Computed values

W on the Al site at the coincidence interface between Al<sub>3</sub>Sc(111) and O-terminated α-quartz SiO<sub>2</sub>(0001), one solute per 0.87 nm² of interface, lattice-matched at 3:4 surface cells with a 30° twist, mismatch strain of 1.7% and 1.7% taken up by SiO<sub>2</sub> by DFT-PBEsol (remark: not checked against measurements; an idealized interface, with no sites tried inside the SiO2; the partner has distorted; a lower structure may exist) -> lowest segregation energy, referenced to a substitutional site in bulk Al<sub>3</sub>Sc (negative values favour segregation) -0.41 eV
substitutional Mn on the Al site at the Al<sub>3</sub>Sc(111)/Ti(0001) coincidence interface, substitutional Al site, distance to interface 3.6 Å, area per solute atom 0.87 nm², surface unit cell ratio 1:4, rotation angle 0°, Ti strain -1.6% and -1.6% by DFT (r2SCAN) (remark: not checked against measurements; an idealized interface, with no sites tried inside the Ti) -> E<sub>seg</sub> relative to a substitutional site in bulk Al<sub>3</sub>Sc (negative if bound) 0.08 eV
Cl substituting for Sc at the metastable form of the coincidence interface of Al3Sc(111) with N-terminated wurtzite AlN(000-1), one solute atom per 1.16 nm², matched at 4:13 surface cells, rotated by 13.9°, AlN strained by 3.2% and 3.2% by DFT-PBEsol (remark: not checked against measurements; an idealized interface, with no sites tried inside the AlN; the clean interface may be only metastable; the solute relaxes over 1 Å off that site) -> lowest segregation energy, referenced to a substitutional site in bulk Al<sub>3</sub>Sc (negative values favour segregation) -3.05 eV